Calculated properties

## ML-MoS$_{2}$ with a substitutional O density of 2.9 nm⁻² on S sites, 1.40 nm² cell
r2SCAN+rVV10 results
remark: from a provisional projection
mean ICOHP of the intact back bonds to S before the modification (surface Mo bonded to 1 O of the added atoms): -3.46 eV
mean ICOHP of the intact back bonds to S after the modification (surface Mo bonded to 1 O of the added atoms): -3.44 eV